* Rh4LaSr2Sb3 in P-4m2, neutral V_{Sr}, supercell size: 30 atoms: DFT-r2SCAN density of states within about 0.4 eV of the Fermi level 0.609 states/eV per atom
* CaP in P-62m, Pb_{P} (site 1 of 2), 1/18 substitution: DFT-HSE06 (remark: doubtful: it includes the strain energy of another functional's geometry) substitution energy 2.83 eV